GGA-PBE run on Ti2NbTa2C5 [#12], neutral missing titanium atom (v(Ti)), 30-atom simulation cell finished: density of electronic states g(E) within roughly 0.4 eV on either side of the Fermi level = 0.264 states/eV per atom
GGA-PBEsol run on (111) L12-ordered Fe3Pt surface, thickness t = 4.3 Å finished: density of electronic states g(E) within roughly 0.2 eV on either side of the Fermi level = 1.271 states/eV per atom, spin polarization P close to the Fermi level = -63.03 %, maximum local spin moment = 2.920 μB